DFT results

We ran r²SCAN on HSE06 geometries on the vacancy–zirconium complex (V_O–Zr_Si) in low quartz (silicon dioxide) (+1 charge state, S = 1/2, symmetry close to C1) (remark: this charge is never the stable one) and found that its combined contribution of all oxygen atoms to the net spin magnetisation is 0.27 electrons, its combined contribution of all silicon atoms to the net spin magnetisation is 0.45 electrons and its combined contribution of all zirconium atoms to the net spin magnetisation is 0.28 electrons.